ZrO2:Ca (Pca2₁, 3.12% cation-site substitution, 1.56% of O sites vacant for charge balance), (001) film at +1% biaxial strain, one quasi-random Zr31CaO63 cell, lowest unconstrained path found for polarization reversal in 32 formula units
functional: DFT-LDA
remark: not checked against measurements
switching barrier: 29.1 meV per formula unit

polar orthorhombic (Pca21) ZrO2, (111) film at +2% biaxial strain, lowest unconstrained path found for polarization reversal in 32 formula units
functional: DFT-LDA
remark: not checked against measurements
switching barrier: 24.6 meV per formula unit

wurtzite Al0.67Sc0.33N with 8.33% Ga on the cation sublattice, (0001) film at +2% biaxial strain, one quasi-random Al28Sc16Ga4N48 cell, lowest unconstrained path found for polarization reversal in 48 formula units
functional: r2SCAN+rVV10
remark: not checked against measurements
switching barrier: 58.3 meV per formula unit

polar orthorhombic (Pca21) ZrO2 with Ga on 6.25% of the cation sites and Ta on 6.25% of the cation sites, stress-free, one quasi-random Zr28Ga2Ta2O64 cell, lowest unconstrained path found for polarization reversal in 32 formula units
functional: r2SCAN+rVV10
remark: not checked against measurements
switching barrier: 17.5 meV per formula unit

wurtzite GaN with Lu on 16.7% of the cation sites, (0001) film at 0% biaxial strain, one quasi-random Ga40Lu8N48 cell, uniform polarization reversal through the layered hexagonal structure
functional: DFT (PBEsol)
remark: not checked against measurements
switching barrier: 431.3 meV per formula unit
energy of the reversed state relative to the start, with the dopants left in place: 1.3 meV per formula unit
spontaneous polarization (half the charge switched along c): 123.2 μC/cm²

polar orthorhombic HfO2 whose cation sites are 6.25% Gd and 6.25% Sc, with 3.12% of the O sites vacant to compensate, stress-free, one quasi-random Hf28Gd2Sc2O62 cell, lowest unconstrained path found for polarization reversal in 32 formula units
functional: r2SCAN+rVV10
remark: not checked against measurements
switching barrier: 38.0 meV per formula unit

polar orthorhombic (Pca21) Hf0.5Zr0.5O2 with Gd on 6.25% of the cation sites and compensating vacancies on 1.56% of the O sites, (001) film at 0% biaxial strain, one quasi-random Hf15Zr15Gd2O63 cell, uniform polarization reversal through the tetragonal structure
functional: HSE06 on r2SCAN+rVV10 geometries
remark: not checked against measurements
switching barrier: 48.0 meV per formula unit

wurtzite GaN with 45.8% Sc on the cation sublattice, stress-free, one quasi-random Ga26Sc22N48 cell, uniform polarization reversal through the layered hexagonal structure
functional: r2SCAN meta-GGA
remark: not checked against measurements
switching barrier: 119.9 meV per formula unit
energy of the reversed state relative to the start, with the dopants left in place: -1.5 meV per formula unit

polar orthorhombic (Pca21) HfO2, (011) film at 0% biaxial strain, lowest unconstrained path found for polarization reversal in 32 formula units
functional: r2SCAN meta-GGA
remark: not checked against measurements
switching barrier: 56.5 meV per formula unit

ZrO2:Sr (Pca2₁, 3.12% cation-site substitution, 1.56% of O sites vacant for charge balance), (111) film at -1% biaxial strain, one quasi-random Zr31SrO63 cell, uniform polarization reversal through the tetragonal structure
functional: DFT-LDA
remark: not checked against measurements
switching barrier: 38.7 meV per formula unit
energy of the reversed state relative to the start, with the dopants left in place: 29.1 meV per formula unit
spontaneous polarization (half the charge switched along c): 52.4 μC/cm²

Hf0.5Zr0.5O2:(Y,Nb) in the polar Pca2₁ phase, on 12.5% and 12.5% of cation sites respectively, stress-free, one quasi-random Hf12Zr12Y4Nb4O64 cell, lowest unconstrained path found for polarization reversal in 32 formula units
functional: DFT-LDA
remark: not checked against measurements
switching barrier: 25.3 meV per formula unit

polar orthorhombic (Pca2_1) ZrO2, Sn on 3.12% of cation sites, uncompensated O vacancies on 1.56% of O sites, stress-free, one quasi-random Zr31SnO63 cell, uniform polarization reversal through the tetragonal structure
functional: DFT (PBEsol)
remark: not checked against measurements
switching barrier: 39.4 meV per formula unit
energy of the reversed state relative to the start, with the dopants left in place: 26.9 meV per formula unit
spontaneous polarization (half the charge switched along c): 49.4 μC/cm²

HfO2:(Al,Nb) in the polar Pca2₁ phase, on 3.12% and 3.12% of cation sites respectively, stress-free, one quasi-random Hf30AlNbO64 cell, uniform polarization reversal with oxygen crossing the cation planes, through Pbcm
functional: HSE06 on r2SCAN+rVV10 geometries
remark: not checked against measurements
switching barrier: 191.3 meV per formula unit

Hf0.5Zr0.5O2:(Lu,Ta) in the polar Pca2₁ phase, on 6.25% and 6.25% of cation sites respectively, stress-free, one quasi-random Hf14Zr14Lu2Ta2O64 cell, uniform polarization reversal with oxygen crossing the cation planes, through Pbcm
functional: r2SCAN meta-GGA
remark: not checked against measurements
switching barrier: 159.0 meV per formula unit
energy of the reversed state relative to the start, with the dopants left in place: 0.2 meV per formula unit
spontaneous polarization (half the charge switched along c): 68.6 μC/cm²

polar orthorhombic (Pca21) ZrO2 with Ba on 3.12% of the cation sites and compensating vacancies on 1.56% of the O sites, (001) film at -1% biaxial strain, one quasi-random Zr31BaO63 cell, lowest unconstrained path found for polarization reversal in 32 formula units
functional: DFT-LDA
remark: not checked against measurements
switching barrier: 30.0 meV per formula unit

wurtzite ZnO with 4.17% Cd on the cation sublattice, stress-free, one quasi-random Zn46Cd2O48 cell, uniform polarization reversal through the layered hexagonal structure
functional: DFT-LDA
remark: not checked against measurements
switching barrier: 123.3 meV per formula unit
energy of the reversed state relative to the start, with the dopants left in place: 0.0 meV per formula unit
spontaneous polarization (half the charge switched along c): 87.4 μC/cm²

HfO2:(La,Nb) in the polar Pca2₁ phase, on 6.25% and 6.25% of cation sites respectively, stress-free, one quasi-random Hf28La2Nb2O64 cell, lowest unconstrained path found for polarization reversal in 32 formula units
functional: DFT (PBEsol)
remark: not checked against measurements
switching barrier: 40.4 meV per formula unit

polar orthorhombic (Pca21) HfO2 with Sr on 3.12% of the cation sites and compensating vacancies on 1.56% of the O sites, (111) film at 0% biaxial strain, one quasi-random Hf31SrO63 cell, uniform polarization reversal through the tetragonal structure
functional: r2SCAN meta-GGA
remark: not checked against measurements; the tetragonal structure is distorted
switching barrier: 66.8 meV per formula unit
energy of the reversed state relative to the start, with the dopants left in place: 28.9 meV per formula unit
spontaneous polarization (half the charge switched along c): 47.6 μC/cm²

wurtzite GaN with 25% Dy on the cation sublattice, stress-free, one quasi-random Ga36Dy12N48 cell, lowest unconstrained path found for polarization reversal in 48 formula units
functional: DFT (PBEsol)
remark: not checked against measurements
switching barrier: 85.6 meV per formula unit

wurtzite GaN with 16.7% Nd on the cation sublattice, stress-free, one quasi-random Ga40Nd8N48 cell, lowest unconstrained path found for polarization reversal in 48 formula units
functional: DFT-LDA
remark: not checked against measurements
switching barrier: 85.2 meV per formula unit

polar orthorhombic (Pca21) Hf0.5Zr0.5O2 with Er on 6.25% of the cation sites and compensating vacancies on 1.56% of the O sites, stress-free, one quasi-random Hf15Zr15Er2O63 cell, lowest unconstrained path found for polarization reversal in 32 formula units
functional: DFT-LDA
remark: not checked against measurements
switching barrier: 34.0 meV per formula unit

polar orthorhombic (Pca21) ZrO2 with Si on 6.25% of the cation sites, (001) film at -2% biaxial strain, one quasi-random Zr30Si2O64 cell, lowest unconstrained path found for polarization reversal in 32 formula units
functional: HSE06 on r2SCAN+rVV10 geometries
remark: not checked against measurements; the path passes a structure below both polar states
switching barrier: 3.0 meV per formula unit

Ti-substituted Pca2₁ ZrO2, 6.25% of cation sites, (001) film at 0% biaxial strain, one quasi-random Zr30Ti2O64 cell, uniform polarization reversal through the tetragonal structure
functional: DFT-LDA
remark: not checked against measurements
switching barrier: 41.0 meV per formula unit
energy of the reversed state relative to the start, with the dopants left in place: 2.5 meV per formula unit
spontaneous polarization (half the charge switched along c): 56.8 μC/cm²

wurtzite Al0.75Sc0.25N with 8.33% Y on the cation sublattice, (0001) film at +3% biaxial strain, one quasi-random Al32Sc12Y4N48 cell, uniform polarization reversal through the layered hexagonal structure
functional: DFT-LDA
remark: not checked against measurements
switching barrier: 70.6 meV per formula unit
energy of the reversed state relative to the start, with the dopants left in place: 12.3 meV per formula unit